{"formula": "AgCu2SbTe4 (312) surface", "sg": "I-42m", "xc": "r2SCAN+rVV10", "γ_surf [J/m2]": 0.45}
{"formula": "Fe2CoAl4", "sg": "I4/mmm", "xc": "r2SCAN+DMFT at 600 K with a fixed double counting", "magnetic-ion contribution to the states at the poorer edge of the DMFT gap (0 if there is no gap or a wide band sets it) [%]": 0.00, "average long-lived magnetic moment of the Fe atoms from DMFT [μ_B]": 0.37}
{"formula": "Zr4N3", "sg": "C2/m", "case": "compare: mixture", "xc": "DFT-PBEsol", "volume calculated with the PBEsol functional [Å³/atom]": 13.54, "E_form at the PBEsol level [eV/atom]": -1.718}
{"formula": "Ba2CaMgAl2F14", "sg": "C2/c", "xc": "DFT-r2SCAN", "magnetic moment per atom [Bohr magnetons per atom]": 0.00}